With r2SCAN+rVV10 with HSE06 band edges, we obtain for a platinum dopant on a boron site in hexagonal BN (remark: spin-orbit coupling matters here, and is left out; less sure for a partly filled d or f shell; an unsure finite-size correction; the host's gap may be too narrow) a transition level above valence band (-2/-3) of 5.13 eV and a transition level below conduction band (-2/-3) of 0.39 eV.
Calculations on the gas-phase reaction Ru(acac)3 → Ru(acac)2(CH3) + CH3C(O)CHCO (acac: acetylacetonate) with ωB97M-V (remark: a bond opens before this saddle, over an unknown barrier) yield a magnitude of the transition state's imaginary frequency of 124 cm-1, a C-C distance in the transition state (breaking bond) of 2.327 Å, a Ru-O distance in the transition state (breaking bond) of 3.125 Å and a Ru-C distance in the transition state (forming bond) of 2.169 Å.
With DD-RSH-CAM, we obtain for B on O's site in ZrO2 (Pca21) (on the 4a site with 4 Zr + 3 O neighbours at a mean 2.35 Å) a transition level above valence band (+3/+1) of 4.67 eV and a transition level below conduction band (+3/+1) of 1.80 eV.
With HSE06-D3(BJ)//r2SCAN+rVV10, we obtain for an inhibitor layer of hexanethiol (bound by HexSH + OH* → C6H13S* + H2O) on a-SiO<sub>2</sub> with an OH site density of 4.1 sites/nm² (in-plane cell area 1.45 nm²) (remark: r2SCAN+rVV10 missed its lab check on layers' densities and losses; one patch of a glass that a learned potential made; the full layer is unfavourable at 200 °C and 100 Pa; the slab has a lower form; this layer may not form) a reaction energy per added molecule (from 2.8 to 3.4 per nm²) of 0.18 eV and a reaction energy per added molecule (from 3.4 to 4.1 per nm²) of 0.84 eV.
With B2GP-PLYP-D3(BJ)//ωB97X-D3(BJ), we obtain for the gas-phase dissociative ionization e⁻ + Ta(CF3)Cl4 → TaCl4⁺ + CF3 + 2 e⁻ (remark: not checked against measurements) a thermochemical threshold energy at 0 K of 9.21 eV.
With HSE06 on r2SCAN geometries, we obtain for a Ga atom (bonded to 5 O; 3.48 Å from the defect) at interstitial H (charge +1; as a hydroxyl; nearest metals In at 2.6 Å, Ga at 2.6 Å, In at 2.7 Å, Ga at 2.8 Å and In at 2.8 Å) in amorphous mixed oxide of indium, gallium and zinc in the atomic proportions 2:1:1 (remark: such values missed their lab check; a learned potential made the glass) a quadrupole coupling C_Q of ⁷¹Ga of -8.1 MHz.
Calculations on an arsenic dopant on a nitrogen site in wurtzite AlN (P6<sub>3</sub>mc, #186) (most stable geometry for each charge state) with HSE (remark: not checked against measurements) yield a relaxation volume (charge +1, Fermi level at the valence band top) of 16.4 Å³, a relaxation volume (charge +1, Fermi level at the conduction band bottom) of 23.4 Å³, a slope of the formation energy with tensile biaxial strain in the (001) plane (charge +1, Fermi level at the valence band top) of -326 meV/% and a slope of the formation energy with tensile strain under uniaxial stress along [100] (charge +1, Fermi level at the valence band top) of -116 meV/%.
Calculations on the reaction Al-O + NH3 → Al-NH2 + H-O of one molecule with one Al-O bond in amorphous Zr2Al2O7 (at one 1.85 Å bond picked as typical, with the attacked Al bonded to 6 O, and the leaving O to 2 Al and 1 Zr at angles of 111° and 114° to the bond) with r2SCAN+rVV10 (remark: not checked against measurements; a learned potential made the glass; other bonds change too; the search is unsure in glasses with a metal) yield an energy of the molecule beside the bond before it reacts (relative to the free gas and the empty glass) of 2.25 eV.
Calculations on polar orthorhombic HfO<sub>2</sub> (space group 29) with cation-site Er at 6.25% and compensating O vacancies on 1.56% of the O sublattice ((001) film, equibiaxial strain 0%, one SQS realization, cell contents Hf<sub>30</sub>Er<sub>2</sub>O<sub>63</sub>) with HSE06 on r2SCAN+rVV10 geometries (remark: not checked against measurements; 4f levels left out) yield a computed band gap (counting any defect levels) of 4.94 eV.
With r2SCAN + T-matrix and Boltzmann transport, we obtain for Sb on Si's site in beta-Si3N4 (P63/m) (charge -1, Sb relaxed off the site, like an interstitial beside a vacancy, no free-carrier scattering, averaged over directions) (remark: this method missed its lab check on dopants that give free carriers; the defect's scattering is probably a little low; this method makes the pure crystal's conductivity far too high) a lattice thermal conductivity at 300 K (1e17 defects/cm³) of 204 W/(m K), a lattice thermal conductivity at 300 K (1e18 defects/cm³) of 195 W/(m K), a lattice thermal conductivity at 300 K (1e19 defects/cm³) of 149 W/(m K) and a lattice thermal conductivity at 300 K (1e20 defects/cm³) of 64.2 W/(m K).
Calculations on a titanium dopant on a silicon site in hexagonal tantalum silicide (TaSi<sub>2</sub>) (P6<sub>2</sub>22, #180) with r2SCAN + defect scattering theory (remark: not checked against measurements) yield a residual resistivity in the dilute limit (averaged over directions) of 42.0 μΩ cm per at.%, a residual resistivity in the dilute limit (along a) of 48.4 μΩ cm per at.% and a residual resistivity in the dilute limit (along c) of 29.2 μΩ cm per at.%.
With DFT-LDA, we obtain for the anatase polymorph of TiO<sub>2</sub> with 1 La and 1 Ta incorporated substitutionally at Ti sites for every 16 formula units (stress-free, lowest-energy arrangement identified) (remark: the same calculation in r2SCAN+rVV10 missed its lab check; the rutile cell is partly reconstructed; the rutile cell can't hold a distortion that may lower it; these methods wrongly put other TiO2 phases below rutile) an energy relative to the rutile phase of -25.4 meV per formula unit.
Calculations on the etch step (*Si)2(*SiH)GeF + HF(g) → (*Si)(*SiH)GeF2 + *SiH (HF breaking the Ge-Si back bond; Ge in place of the reacting Si atom) on Si(100)-(2×1) passivated with one H per dimer atom (two per dimer) (1.18 nm² slab cell) with ωB97M-V//r2SCAN+rVV10 with a CCSD(T) cluster correction (remark: not checked against measurements) yield an adsorption energy before reaction (negative if bound) of -0.50 eV and a reaction energy (from the separated reactants to the product) of 0.09 eV.
Calculations on the gas-phase abstraction Ru(cymene)(tmm) + H → Ru(cyclo[C(C(CH3)2)CHCHC(CH3)CHCH])(tmm) + H2 (cymene: p-cymene, tmm: trimethylenemethane) with transition-state theory with Eckart tunneling on PW6B95-D3(BJ)//ωB97X-D3(BJ) (remark: not checked against measurements) yield a log10 of the rate constant in cm³ molecule⁻¹ s⁻¹ (100 °C, high-pressure limit) of -11.8, a log10 of the rate constant in cm³ molecule⁻¹ s⁻¹ (200 °C, high-pressure limit) of -11.6, a log10 of the rate constant in cm³ molecule⁻¹ s⁻¹ (300 °C, high-pressure limit) of -11.4 and a log10 of the rate constant in cm³ molecule⁻¹ s⁻¹ (400 °C, high-pressure limit) of -11.2.
Calculations on a ruthenium dopant on a titanium site in anatase TiO<sub>2</sub> (I4<sub>1</sub>/amd, #141) (using elemental reference phases for the atomic chemical potentials) with r2SCAN with HSE06 band edges (remark: not checked against measurements) yield a formation energy with Fermi level in mid gap of 6.84 eV and a most stable charge with Fermi level in mid gap of 1 e.
With PBEsol on rescaled r2SCAN geometries, we obtain for tetragonal molybdenum silicide (MoSi<sub>2</sub>) (I4/mmm, #139) (remark: not checked against measurements) a bulk ballistic conductance per area at 300 K (along [001]) of 0.141 ×10¹⁵ S/m².
Calculations on CO* → C* + O* on CO-precovered Mo(110) (7.1 CO/nm²) (slab cell with a surface area of 1.12 nm²) with harmonic transition-state theory on r2SCAN+rVV10//rev-vdW-DF2 (remark: the same calculation in rev-vdW-DF2 missed its lab check on clean surfaces' barriers; the barrier may be too high, as the path starts above the reactants' lowest state; any barrier to entering the layer is left out) yield a log10 of the reaction probability per collision from the gas (300 °C, if the layer doesn't block it) of 0.0.
With HSE06 on r2SCAN+rVV10 geometries, we obtain for 6.25 cat.% La-doped tetragonal (P42/nmc) HfO<sub>2</sub> with charge-compensating vacancies on 1.56% of the oxygen sites and the dopants filling consecutive cation planes perpendicular to the c axis of the polar phase (no external stress, supercell composition Hf<sub>30</sub>La<sub>2</sub>O<sub>63</sub>) (remark: the same calculation in r2SCAN+rVV10 missed its lab check; the tetragonal cell is distorted, and is tetragonal only on average) an energy relative to the polar Pca21 phase of 4.5 meV per formula unit.
Calculations on a Co atom (bonded to 5 C, and to 3 Ir of the surface) of intact adsorbed CoCp2 on Ir(111) (clean surface) (surface coverage 0.98 nm⁻²) with RPBE ΔSCF on r2SCAN+rVV10 geometries (remark: its lab check passed, but had no case like this; partly dissociated, with a bond stretched by over 18%; its calibration, in a metal, may not carry over; less sure for a transition metal in a compound) yield a core-level Co 2p3/2 binding energy (from the Fermi level, calibrated to one measured line) of 778.56 eV.
With ωB97M-V//ωB97X-D3(BJ), we obtain for the reactant complex of the gas-phase reaction Hf(CH3O)3Cp + C6H5OH → Hf(OC6H5)(CH3O)2Cp + CH3OH (singlet; second reactant: a molecular model of a phenolic hydroxyl; surface modeled: an oxidised carbon mask, or a resist) (remark: not checked against measurements) an enthalpy at 298 K relative to the separated reactants of -44.5 kJ/mol.
With r²SCAN, we obtain for lithium in an interstitial position in zinc-blende AlAs (F-43m, #216) a Bader charge of the Li atom (defect charge +1) of 0.86 e.
Calculations on the gas-phase dissociation Ir(acac)(cod) → Ir(cod) + acac (acac: acetylacetonato, cod: 1,5-cyclooctadiene) with r2SCAN-D4//ωB97X-D3(BJ) (remark: not checked against measurements) yield a bond dissociation energy at 0 K of 5.15 eV.
Calculations on t-phase HfO<sub>2</sub> (space group P42/nmc) with 3.12 cation% Sc and 3.12 cation% Nb (0 GPa, Hf<sub>30</sub>ScNbO<sub>64</sub> quasirandom supercell, single configuration) with HSE (remark: not checked against measurements; the tetragonal cell is distorted, and is tetragonal only on average) yield a computed band gap (counting any defect levels) of 4.90 eV.
With ωB97M-V//ωB97X-D3(BJ), we obtain for the gas-phase dissociative ionization e⁻ + Hf(NMe2)(OMe) → Hf(OMe)⁺ + NMe2 + 2 e⁻ (remark: not checked against measurements) a thermochemical threshold energy at 0 K of 9.92 eV.
Calculations on interstitial N in CuAu-ordered GaAlAs2 (P-4m2) (an ordered alloy) with DD-RSH-CAM (remark: a lower state may be missing; this method missed its lab check on levels) yield an emission width at 300 K (hole capture at charge -1) of 0.40 eV.
With r2SCAN+rVV10, we obtain for (001)-oriented polar orthorhombic ZrO<sub>2</sub> (space group Pca2_1) between short-circuited (110)-oriented tungsten electrodes (4 cation planes thick, bcc W strained to fit the film, abrupt single-domain model, polarization counted from cubic fluorite, at the interface that the polarization points away from) (remark: not checked against measurements) a distance from the film's outermost cations to the electrode's first plane of 2.80 Å, a buckling of the electrode's first plane of 0.24 Å, a Bader charge of the nearer half of the electrode of 3.15 e/nm², a mean Bader charge of the film's outermost O of -1.25 e and a greatest height of the film's O beyond its outermost cations of 1.40 Å.
Calculations on the aqueous reaction H2O + H6O5Si3 (SMILES O[Si]1(O)O[SiH2]O[SiH2]O1) → Si(OH)3(OSiH2OSiH2OH) (in pure water, 1 M undissociated molecules, continuum solvation only) with r2SCAN-D4/SMD//B3LYP-D4 (remark: checked against only a few measurements) yield a Gibbs energy of reaction at 25 °C of 8.9 kJ/mol.
Calculations on gaseous NiF3⁺ (quintet, cation of: nickel trifluoride) with r2SCAN-D4//ωB97X-D3(BJ) (remark: the triplet is spin-contaminated, so the true gap may differ much; a ground state's spin is unsure) yield an electronic energy of the triplet relative to the quintet of 0.10 eV.
Calculations on the gas-phase reaction Si(CH3)3(NHSi(CH3)3) + cyclo[NHSiH2NHSiH2] → Si(CH3)3(NHSiH2NHSiH2NHSi(CH3)3) (second reactant: a molecular model of a silazane ring of two Si; surface modeled: silicon nitride) with ωB97X-D3(BJ) (remark: a structure keeps a stray imaginary mode) yield a Si-N distance (reacting bond in the second reactant) of 1.73 Å, a Si-N Mayer bond order (reacting bond in the second reactant) of 1.05 and a Hirshfeld charge on the Si at the reaction site in the second reactant of 0.42 e.
With rev-vdW-DF2, we obtain for gaseous TiC9ClH21O3, the monomer of Ti2(OiPr)6Cl2 (from the crystal with space group P43212, 4 formula units per primitive cell) a dipole moment of 4.50 D.
With ωB97M-V//ωB97X-D3(BJ), we obtain for the gas-phase dissociation ZrCl3(StBu)⁺ → ZrCl3⁺ + StBu (remark: not checked against measurements) a dissociation energy at 0 K of 2.57 eV.
Calculations on cubic PtAl<sub>2</sub> intermetallic (Fm-3m, #225) (0.2 at.% Pt-rich) with PBEsol + transition-state theory with r2SCAN vibrations (remark: the same calculation in r2SCAN missed its lab check on diffusion in compounds; a lower path may exist) yield a Arrhenius activation energy at 300 °C of the net-transport (not tracer) diffusivity of whole formula units of 2.52 eV, a log10 of the net-transport (not tracer) diffusivity of whole formula units in cm²/s at 100 °C of -36.7, a log10 of the net-transport (not tracer) diffusivity of whole formula units in cm²/s at 300 °C of -24.8 and a log10 of the net-transport (not tracer) diffusivity of whole formula units in cm²/s at 400 °C of -21.6.